Crystal & Space group & Case & Theory & Remark & Result \\
\hline
wurtzite AlN & P63mc & Be on Al's site next to a vacancy of N, in its lowest form at each charge & DFT-r2SCAN & not checked against measurements & donor level (+/0) above Ev 1.19 eV; pressure derivative of the (+1/0) level position above the valence-band maximum -24 meV/GPa; pressure coefficient of EC − ε(+1/0) 66 meV/GPa \\
aqueous [Sn(C2H7O7P2)(H2O)4]⁺ & - & roughly square pyramidal, singlet, ligand bound by 1 phosphoryl O, protonated at alcohol O and phosphoryl O ×3; ligand, in any protonation state: 1-hydroxyethane-1,1-diphosphonate & ωB97M-V/SMD//B3LYP-D4 with no outer waters & - & Sn IAO atomic charge 1.19 e; total IAO partial charge on 1-hydroxyethane-1,1-diphosphonate -0.65 e; average net charge per water ligand from IAO population analysis 0.11 e; charge of the most positive hydrogen atom in the intrinsic atomic orbital basis 0.447 e \\
SiH2I2 adsorbed on GaN(0001), with NH2 on three in four of the top Ga atoms and NH3 on the rest & - & coverage 0.95 per nm², intact & ωB97M-V//r2SCAN+rVV10 & not checked against measurements; the slab has an unscreened polarization field & adsorption energy, defined as E(adsorbate/surface) − E(surface) − E(free adsorbate) -0.52 eV \\
hexagonal GaN (P63mc) with Cl substituting for 2.78% of the N atoms (1.2×10²¹ cm⁻³) & - & neutral dopants arranged periodically, fixed undoped r2SCAN cell, without spin-orbit interaction & LAK on r2SCAN geometries & not checked against measurements & electron–dopant coupling strength (RMS matrix element × cell volume, Δk = 0.61 Å⁻¹, 1.21 eV from the CB edge) 91 eV Å³ \\
cubic indium arsenide & F-43m & sheared along [110] on (001), cell otherwise free to relax & DFT-r2SCAN & on a k-mesh that may miss the band edges & calculated energy gap Eg at a shearing strain of 0% 0.00 eV; calculated energy gap Eg at a shearing strain of 1.4% 0.00 eV; calculated energy gap Eg at a shearing strain of 3.5% 0.00 eV; calculated energy gap Eg at a shearing strain of 7% 0.11 eV; calculated energy gap Eg at a shearing strain of 10.5% 0.15 eV; calculated energy gap Eg at a shearing strain of 14% 0.00 eV \\
bare GaAs(110) surface & - & O atom (bonded to H and O) of intact adsorbed H2O2, adsorption density 0.74 nm⁻² & HSE06 ΔSCF on r2SCAN+rVV10 geometries & not checked against measurements; at best metastable, as a reacted form is lower; less sure, as electrons probably drifted into a level that the hole pulls down & BE(O 1s) − BE(O 1s of O bonded to H and O in gaseous H2O2) -2.81 eV \\
amorphous HfO2 with 6.7 OH per nm² & - & F atom (bonded to S, and to Hf of the surface) of intact adsorbed SF4, coverage 0.84 per nm² & r2SCAN+rVV10 & one small patch, and a learned potential made the glass & fluorine–sulfur bond length 1.85 Å; F–Hf(surf) bond length 2.34 Å; vertical offset Δz from the highest non-H atom of the pre-adsorption surface -1.5 Å \\
Cl-terminated Si(100)-(2×1) (one Cl per dimer atom) & - & C atom (in C13H17HfO; bonded to 3 C and Hf; one of 2 alike) of reacted Hf(MeCp)2Me(OMe) (split into C13H17ClHfO (with Cl from the slab, with no bond to the surface) and CH3 (on Si)), adsorption density 0.42 nm⁻² & r2SCAN ΔSCF on r2SCAN+rVV10 geometries & its lab check passed, but had no case like this; other products may be lower & C 1s binding energy (referenced to the vacuum level of the adsorbate-free surface, calibrated to one measured line) 289.49 eV \\